With RPBE on r²SCAN+rVV10 geometries, we obtain for the Rh(111)/w-Al$_{0.86}$Sc$_{0.14}$N(0001)/Rh(111) capacitor in short circuit (8 cation planes thick, ordered alloy with zigzag chains of the rarer cation, fcc Rh strained to fit the film, abrupt single-domain model) (remark: not checked against measurements) an E$_{z}$ in the film (+z along the out-of-plane polarization) of 0.6 MV/cm.

With LDA on r²SCAN+rVV10 geometries, we obtain for the Mo(110)/w-Al$_{0.67}$Sc$_{0.33}$N(0001)/Mo(110) capacitor in short circuit (8 cation planes thick, ordered alloy with zigzag chains of the rarer cation, bcc Mo strained to fit the film, single domain, with Y in place of all the outermost cations at its top interface, polarized away from the top interface) (remark: not checked against measurements; carriers spilled into the film in r2SCAN+rVV10, so barriers and fields reflect a pinned band edge, not the interface) an E$_{z}$ in the film (+z along the out-of-plane polarization) of 9.8 MV/cm.

With RPBE on r²SCAN+rVV10 geometries, we obtain for a short-circuited capacitor of tetragonal P4mm PbTiO$_{3}$(001) with Co-terminated CoAl(001) electrodes (16 cation planes thick, ending in TiO2 below and PbO above, CsCl-type CoAl strained to fit the film, abrupt single-domain model, polarized toward the top interface) (remark: not checked against measurements; carriers spilled into the film in r2SCAN+rVV10, so barriers and fields reflect a pinned band edge, not the interface) an E$_{z}$ in the film (+z along the out-of-plane polarization) of -3.0 MV/cm.

With LDA on r²SCAN+rVV10 geometries, we obtain for a shorted capacitor of polar (Pca21) ZrO2 (001) between W(110) electrodes (8 cation planes thick, bcc W strained to fit the film, abrupt single-domain model, polarization counted from cubic fluorite, with 1/2 O removed and 1/2 N added for each outermost cation at its top interface, polarized away from the top interface) (remark: not checked against measurements) an E$_{z}$ in the film (+z along the out-of-plane polarization) of 2.2 MV/cm.

Calculations on a shorted capacitor of tetragonal (P4mm) BaTiO3 (001) on SrO-ended SrRuO3(001) and under TiN(001) (17 cation planes thick, ending in TiO2, cubic perovskite SrRuO3 and rock-salt TiN strained to fit the film, abrupt single-domain model, polarized away from the top interface, reached by spontaneous reversal from the opposite polarity) with r²SCAN+rVV10 (remark: not checked against measurements; the top electrode is strained by up to 6.1%; sensitive to spin; carriers spilled into the film in r2SCAN+rVV10, so barriers and fields reflect a pinned band edge, not the interface) yield an E$_{z}$ in the film (+z along the out-of-plane polarization) of 0.3 MV/cm.

With LDA on r²SCAN+rVV10 geometries, we obtain for an MFM capacitor at 0 V (ferroelectric: tetragonal P4mm PbZr$_{0.5}$Ti$_{0.5}$O$_{3}$ (001), both electrodes: Au (001)) (16 cation planes thick, ending in (Zr,Ti)O2 below and PbO above, ordered alloy, fcc Au strained to fit the film, abrupt single-domain model, polarized toward the top interface) (remark: not checked against measurements; sensitive to the k-mesh) an E$_{z}$ in the film (+z along the out-of-plane polarization) of -3.1 MV/cm.

Calculations on a shorted capacitor of monoclinic (P21/c) Hf0.5Zr0.5O2 (001) between RuAl(110) electrodes (8 cation planes thick, ordered alloy, clamped to the polar phase's lattice, twofold axis a along the polar phase's long axis, CsCl-type RuAl strained to fit the film, abrupt single-domain model) with RPBE on r²SCAN+rVV10 geometries (remark: not checked against measurements) yield a through-thickness electric field in the film (absolute value) of 0.0 MV/cm.

With RPBE on r²SCAN+rVV10 geometries, we obtain for a shorted capacitor of wurtzite Ga0.67Sc0.33N (0001) between Hf(0001) electrodes (8 cation planes thick, ordered alloy with zigzag chains of the rarer cation, hcp Hf strained to fit the film, single domain) (remark: not checked against measurements; an interface reacted; rough, as the potential in the film isn't linear) an E$_{z}$ in the film (+z along the out-of-plane polarization) of 2.2 MV/cm.

Calculations on the Mo/o-HfO$_{2}$/Mo stack in short circuit ((001)-oriented Pca2_1 film, (110)-oriented metal) (8 cation planes thick, bcc Mo strained to fit the film, abrupt single-domain model, polarization counted from cubic fluorite, with 1/2 O added for each outermost cation at its top interface, polarized toward the top interface) with LDA on r²SCAN+rVV10 geometries (remark: not checked against measurements) yield an E$_{z}$ in the film (+z along the out-of-plane polarization) of -0.7 MV/cm.

Calculations on a shorted capacitor of polar (Pca21) Hf0.5Zr0.5O2 (001) between Mo(110) electrodes (8 cation planes thick, ordered alloy, bcc Mo strained to fit the film, abrupt single-domain model, polarization counted from cubic fluorite, with 1/2 F added for each outermost cation at its top interface, polarized toward the top interface) with LDA on r²SCAN+rVV10 geometries (remark: not checked against measurements) yield an E$_{z}$ in the film (+z along the out-of-plane polarization) of 1.4 MV/cm.

Calculations on a wurtzite-type ZnO(0001) capacitor with N-terminated TiN(111) electrodes at zero bias (8 cation planes thick, rock-salt TiN strained to fit the film, single domain) with r²SCAN+rVV10 (remark: not checked against measurements; an electrode reconstructed; an interface reacted) yield an E$_{z}$ in the film (+z along the out-of-plane polarization) of -1.7 MV/cm.

Calculations on a shorted capacitor of polar (Pca21) Hf0.5Zr0.5O2 (001) between Si-ended CoSi2(001) electrodes (12 cation planes thick, ordered alloy, fluorite-type CoSi2 strained to fit the film, abrupt single-domain model, polarization counted from cubic fluorite) with TASK on r²SCAN+rVV10 geometries (remark: not checked against measurements; the electrode is strained by up to 5.1%) yield an E$_{z}$ in the film (+z along the out-of-plane polarization) of 0.2 MV/cm.

With PBEsol on r²SCAN+rVV10 geometries, we obtain for a shorted capacitor of wurtzite AlN (0001) between Pt(111) electrodes (8 cation planes thick, fcc Pt strained to fit the film, abrupt single-domain model, with 1/3 N removed and 1/3 O added for each outermost cation at its top interface, polarized away from the top interface) (remark: not checked against measurements; an electrode reconstructed) an E$_{z}$ in the film (+z along the out-of-plane polarization) of 0.6 MV/cm.

Calculations on a short-circuited metal-insulator-metal stack of Rh(110), monoclinic P21/c Hf$_{0.5}$Zr$_{0.5}$O$_{2}$(001) and Rh(110) (8 cation planes thick, ordered alloy, clamped to the polar phase's lattice, twofold axis a along the polar phase's long axis, fcc Rh strained to fit the film, abrupt single-domain model) with TASK on r²SCAN+rVV10 geometries (remark: not checked against measurements) yield a through-thickness electric field in the film (absolute value) of 0.2 MV/cm.

Calculations on an MFM capacitor at 0 V (ferroelectric: tetragonal P4mm KNbO$_{3}$ (001), both electrodes: Rh (001)) (16 cation planes thick, ending in NbO2 below and KO above, fcc Rh strained to fit the film, abrupt single-domain model, polarized toward the top interface) with LDA on r²SCAN+rVV10 geometries (remark: not checked against measurements; sensitive to the k-mesh; a band edge is near the Fermi level in r2SCAN+rVV10, so carriers may spill into the film) yield an E$_{z}$ in the film (+z along the out-of-plane polarization) of -0.5 MV/cm.

Calculations on a shorted capacitor of wurtzite Ga0.67Sc0.33N (0001) between Si-ended NiSi2(111) electrodes (8 cation planes thick, ordered alloy with zigzag chains of the rarer cation, fluorite-type NiSi2 strained to fit the film, abrupt single-domain model) with r²SCAN+rVV10 (remark: not checked against measurements) yield an E$_{z}$ in the film (+z along the out-of-plane polarization) of -0.2 MV/cm.